DFT results

[WC] CaFeNiSi2 [I-4m2]: electronic DOS in a window of about ±0.2 eV centered on the Fermi energy = 0.516 states/eV per atom
[HSE06] Au2InSr [P63/mmc]: electronic DOS in a window of about ±0.2 eV centered on the Fermi energy = 0.369 states/eV per atom
[MS1] AgCrTe2(10-10) [R-3m], thickness t = 3.4 Å: electronic DOS in a window of about ±0.2 eV centered on the Fermi energy = 0.523 states/eV per atom, near-E_F spin polarization = 69.97 %, largest local spin magnetic moment μ_spin = 3.637 μ_B
[r²SCAN+SOC] WRu3 [I4/mmm], (100) surface, 5.7 Å film: electronic DOS in a window of about ±0.2 eV centered on the Fermi energy = 1.141 states/eV per atom
[r²SCAN+SOC] Au2BiIn2Sn [R3m]: electronic DOS in a window of about ±0.2 eV centered on the Fermi energy = 0.334 states/eV per atom
[r²SCAN+SOC] Nb2PdSi2(100) [P4/mbm], thickness t = 15.9 Å: electronic DOS in a window of about ±0.2 eV centered on the Fermi energy = 0.686 states/eV per atom
[BEEF-vdW] AlPdRhZn(110) [P4mm], thickness t = 4.3 Å: electronic DOS in a window of about ±0.2 eV centered on the Fermi energy = 0.387 states/eV per atom
[HSE06] CuNb2(101) [I4/mcm], thickness t = 3.8 Å: electronic DOS in a window of about ±0.2 eV centered on the Fermi energy = 0.626 states/eV per atom
[BLYP] Nb2VMo [Fm-3m], (110) surface, 8.9 Å film: electronic DOS in a window of about ±0.2 eV centered on the Fermi energy = 1.195 states/eV per atom
[PBEsol] MoTa3, film, in (001) orientation,, parent-cubic {332} orientation, thickness of about 11 Å, with replacement of the outermost tantalum by tungsten: electronic DOS in a window of about ±0.2 eV centered on the Fermi energy = 0.795 states/eV per atom
[PBEsol] La2Cu2O5 [C2/m], (100) surface, 6.1 Å film: electronic DOS in a window of about ±0.2 eV centered on the Fermi energy = 0.280 states/eV per atom
[r2SCAN] AgCuLa(100) [C2/m], thickness t = 8.1 Å: electronic DOS in a window of about ±0.2 eV centered on the Fermi energy = 0.815 states/eV per atom
[rev-vdW-DF2] CHf2Se MAX phase(11-20), thickness t = 8.5 Å: electronic DOS in a window of about ±0.2 eV centered on the Fermi energy = 0.565 states/eV per atom
[PBEsol] Mn2Fe3Ni2 [C2/m], (100) surface, 4.9 Å film (remark: not the ground state): electronic DOS in a window of about ±0.2 eV centered on the Fermi energy = 1.471 states/eV per atom, near-E_F spin polarization = -4.80 %, largest local spin magnetic moment μ_spin = 2.682 μ_B
[LDA] C2SeSnTi4(11-20) [P-6m2], thickness t = 6.4 Å: electronic DOS in a window of about ±0.2 eV centered on the Fermi energy = 0.713 states/eV per atom
[HSE06] Au2NbZn3 [P4/mmm]: electronic DOS in a window of about ±0.2 eV centered on the Fermi energy = 0.346 states/eV per atom
[r²SCAN+D3(BJ)] HfNbS6Sn [P312], nanosheet, 2L: electronic DOS in a window of about ±0.2 eV centered on the Fermi energy = 0.235 states/eV per atom
[optB88-vdW] Mo4PtTa5 [P4/mmm]: electronic DOS in a window of about ±0.2 eV centered on the Fermi energy = 0.761 states/eV per atom
[mBEEF] CuGeHf2, film, in (010) orientation,, approximately 8 Å thick, indexed in the unit cell of the ordered structure: electronic DOS in a window of about ±0.2 eV centered on the Fermi energy = 0.693 states/eV per atom
[PBEsol] Mn3Fe5 [R-3m] (remark: not the ground state; doubtful): electronic DOS in a window of about ±0.2 eV centered on the Fermi energy = 1.602 states/eV per atom
[r2SCAN] BCPdY [P4/nmm]: electronic DOS in a window of about ±0.2 eV centered on the Fermi energy = 0.191 states/eV per atom
[HSE06] Cu2PdY4Zn, film, in (11-20) orientation,, parent-cubic {110} orientation, thickness of about 7 Å, with replacement of the outermost copper by lithium: electronic DOS in a window of about ±0.2 eV centered on the Fermi energy = 0.549 states/eV per atom, near-E_F spin polarization = 10.49 %, largest local spin magnetic moment μ_spin = 0.144 μ_B
[r2SCAN] In3Sn [I4/mmm]: electronic DOS in a window of about ±0.2 eV centered on the Fermi energy = 0.438 states/eV per atom, average Fermi velocity = 13.65 10⁵ m/s
[LDA] AlCa2Si(010) [Amm2], thickness t = 11.1 Å: electronic DOS in a window of about ±0.2 eV centered on the Fermi energy = 0.482 states/eV per atom
[r²SCAN-L] Ti5RhPd4 [P4/mmm], (101) surface, 8.4 Å film: electronic DOS in a window of about ±0.2 eV centered on the Fermi energy = 1.210 states/eV per atom
[PBEsol] LaNi2PSn, film, in (100) orientation,, thickness t ≈ 11 Å (ordered-cell indices), Ce substitution at the outermost La sites: electronic DOS in a window of about ±0.2 eV centered on the Fermi energy = 1.250 states/eV per atom, near-E_F spin polarization = 43.22 %, largest local spin magnetic moment μ_spin = 0.560 μ_B
[HSE03] Cu2GdGe2(100) [I4/mmm], thickness t = 4.0 Å (remark: doubtful): electronic DOS in a window of about ±0.2 eV centered on the Fermi energy = 0.275 states/eV per atom
[MVS] Al5MgSc4 [P4/mmm]: electronic DOS in a window of about ±0.2 eV centered on the Fermi energy = 0.457 states/eV per atom
[PBEsol] BaIn5Y4(101) [P4/mmm], thickness t = 11.1 Å (remark: doubtful): electronic DOS in a window of about ±0.2 eV centered on the Fermi energy = 0.892 states/eV per atom
[r2SCAN] Bi2CaNbO8(100) [Cmmm], thickness t = 10.4 Å: electronic DOS in a window of about ±0.2 eV centered on the Fermi energy = 0.121 states/eV per atom
[r2SCAN] AlCrFe2(110) [P4/mmm], thickness t = 5.9 Å (remark: doubtful: the run may have ended in a false, metastable or unconverged electronic or spin state): electronic DOS in a window of about ±0.2 eV centered on the Fermi energy = 0.728 states/eV per atom, near-E_F spin polarization = -22.17 %, largest local spin magnetic moment μ_spin = 3.711 μ_B
[HSE06] MnPt2Ni9, (0001) film, about 12 Å thick ({111} on the underlying cubic axes), with Co for the outermost Ni: electronic DOS in a window of about ±0.2 eV centered on the Fermi energy = 0.253 states/eV per atom, near-E_F spin polarization = -1.36 %, largest local spin magnetic moment μ_spin = 3.869 μ_B